r2SCAN gives a Ga atom (bonded to 5 O; to 4 O without the defect; 3.71 Å from the defect) at an O vacancy holding two H (charge 0; as two H on metals; the missing O was bonded to 2 In and 1 Zn; nearest metals In at 2.0 Å, In at 2.1 Å, Zn at 2.2 Å, Ga at 2.9 Å and Zn at 3.3 Å) in a-InGaZnO$_4$ model prepared by cooling at 3 K/ps (remark: such values missed their lab check; a learned potential made the glass) a nuclear quadrupole coupling constant C_Q of ⁷¹Ga of -17.1 MHz and a quadrupolar asymmetry parameter η$_Q$ of 0.84.